TiRuPdGa (I-4m2)
functional: TM
ΔE_f: -0.7 eV per atom

Al₂GaPAs₂ (Imm2)
functional: DFT-r2SCAN
ΔE_f: -0.6 eV per atom